Computed values

cesium gold oxide (CsAu₃O₂) in P3̄m1, #164 by GW (G0W0 from PBEsol) => computed smallest direct gap 3.315 eV
L12 MnZn3 in Pm-3m by DFT-PBE (remark: not the ground state) => elastic constant C12 67.75 GPa, elastic constant C44 69.68 GPa, largest spin moment on one atom 2.897 μB, Poisson's ratio (Hill average) 0.266, longitudinal speed of sound in a polycrystal 4.443 km/s, transverse speed of sound in a polycrystal 2.511 km/s [measured: MnZn3 (α): ordered moment = 2.5 μB (for Mn, neutron diffraction)]
KSnSb in P63mc by DFT-PBEsol => bulk modulus 23 GPa
InGaNAs in P3m1, #156 by PET-OMat-S (machine-learned potential) => bulk modulus 72 GPa
CoCu₃AgCd₃ intermetallic in P4mm, #99 by DFT-PBE (remark: not the ground state) => net moment 0.17 μB per atom
hcp Cu, uniaxial strain ε = +2% along [112̄0] by EAM (force field) => energy relative to the unstrained cell 1.604 meV/atom, uniaxial stress, positive in tension 2.067 GPa
2H-ZnS, wurtzite input cell by DFT (LDA) (remark: doubtful: it includes the strain energy of another functional's geometry) => energy of formation -0.90 eV per atom [measured: ZnS (phase not stated): formation enthalpy = -206 kJ/mol (298 K)]
indium aluminum nitride (In₃AlN₄) in Pm, #6 by mBJ => computed band gap 1.38 eV
KSrCO₃F in P6̄m2, #187, -2% biaxial strain parallel to (0001) by DFT-PBE => strain normal to the (0001) plane 0.811 %
zinc blende BP, under uniaxial strain of -1.5% in the [111] direction, other dimensions fixed by DFT-PBEsol => computed band gap 0.99 eV [measured: unstrained BP (F-43m): band gap = 2.0 eV (298 K)]
barium silicide (BaSi) in Cmcm, #63 by DFT-PBEsol => density of states within about 0.2 eV of the Fermi level 0.353 states/eV per atom, mean Fermi velocity 3.698 10⁵ m/s
MoReS4, sheet, +3% biaxial strain in its plane by DFT-r2SCAN => work function 4.44 eV